compound & space group & system & theory & result \\
\hline
BeCrCl$_{4}$ & P4$_{2}$/mcm, no. 132 & double counting: following, kelvin: 600 & PBEsol+DMFT at 600 K, paramagnetic & PM-phase electronic gap within DMFT 2.0 eV; largest long-lived local moment along one axis in paramagnetic DMFT 4.0 Bohr magnetons; maximum instantaneous local moment along a single axis (DMFT) 4.03 Bohr magnetons \\
Y$_{2}$NiAs$_{2}$ & P6$_{3}$/mmc, no. 194 & - & HSE06 & computed energy band gap 0.00 eV \\
Cu$_{3}$VO$_{4}$ & C2/c, no. 15 & - & r2SCAN & volume per atom 11.4 A^3/atom \\
TaB$_{2}$ & P6$_{3}$/mmc, no. 194 & - & r2SCAN & total magnetic moment per atom 0.00 Bohr magnetons per atom \\
Sr$_{2}$CoO$_{2}$Br$_{2}$ & I4/mmm, no. 139 & - & r²SCAN+U+rVV10 & spin polarisation of the current along its most favourable direction 0.0 %; maximum altermagnetic spin splitting 0.00 eV; average altermagnetic (AM) splitting of opposite-spin bands 0.000 eV \\
Co$_{2}$NiRh & I$\bar{4}$, no. 82 & - & r2SCAN & largest local moment 2.07 Bohr magnetons; magnetization 1.36 T; abs(P(E$_{F}$)) 67 %; energy change from FM to the most stable non-FM ordering 80.6 meV per magnetic atom \\
BaFeTeO$_{6}$ & C2, no. 5 & double counting: following, kelvin: 600 & PBEsol+DMFT at 600 K & magnetic-ion contribution to the states at the poorer edge of that gap 41 % \\
MnCrWO$_{6}$ & P4$_{2}$nm, no. 102 & - & r²SCAN+U & spin polarisation of the current along its most favourable direction 0.0 %; maximum altermagnetic spin splitting 0.00 eV; average altermagnetic (AM) splitting of opposite-spin bands 0.000 eV; energy gain of the most stable altermagnetic configuration over the lowest non-altermagnetic one -6.9 meV per magnetic atom \\